At the r²SCAN+D3(BJ) level, Mo1 Nb1 S4 [P3̄m1] (-0.8% (0001) biaxial strain) shows an a-axis lattice constant of 3.224 Å, a unit cell dimension c of 24.49 Å, a calculated density of 4.779 g/cc, an average distance from each atom to its closest neighbor of 2.429 Å, a shortest S–neighbor distance in the first coordination shell of 2.412 Å and a longest S–neighbour distance in the first coordination sphere of 2.447 Å.